We ran HSEsol on Sc4Cs4SbP7S28 (space group P1) and found that its calculated band gap including spin-orbit coupling is 2.93 eV, its density ρ is 2.76 g/cm3 and its formation energy ΔEcp relative to the most competing phases is 15 meV atom⁻¹. When Ba3SO6 (space group Fm-3m) is calculated with DFT-HSE06, the calculated direct band gap is 5.45 eV. We ran DFT-r2SCAN on TaHf3O (space group Pm-3m) and found that its density ρ is 13.93 g/cm3, its formation energy ΔEcp relative to the most competing phases is 94 meV atom⁻¹, its E_coh is 7.06 eV/atom and its total DOS at the Fermi energy is 0.43 per eV per atom. When the (010) face of Zr3Hf6O (space group Cmc21) is calculated with DFT-r2SCAN, the surface energy γ is 1.99 J m-2. We ran DFT-r2SCAN on TaRh5Ga4 (space group P4/mmm) and found that its K0 is 224 GPa. When Y4TiN5 (space group Immm) is calculated with DFT-r2SCAN, the elastic shear modulus is 133 GPa and the Young's modulus is 322 GPa. When CaTe2O5 (space group P21/c) is calculated with DFT-r2SCAN, the total (electronic + ionic) dielectric constant is 12.6. Experimentally, CaTe2O5 (phase not stated) has a static permittivity of 19.3 (ceramic, at 10 GHz). We ran DFT-r2SCAN on an isolated Zn solute atom in Co6Nb5Ta2 (space group R-3m) and found that its solution energy of Zn is -0.21 eV, its zinc solution energy E_sol at saturation is 0.15 eV and its volume change per Zn solute atom is 4.2 Å^3. We ran HSE06+D3 on WTe16Se7O56 (space group Cm) and found that its density ρ is 5.06 g/cm3 and its formation energy ΔEcp relative to the most competing phases is 33 meV atom⁻¹. When AuAg3O2 (space group R-3m) is calculated with DFT-r2SCAN (remark: no self-trapped carrier was found), the self-trapped hole (STH) binding energy is 0.00 eV. When the (100) surface of Zn2Sn2As3P (space group C2) is calculated with DFT-r2SCAN, the surface energy γ is 0.74 J m-2. We ran DFT-r2SCAN on the (100) surface of RbAuSn3 (space group I4mm) and found that its surface energy γ is 0.42 J m-2.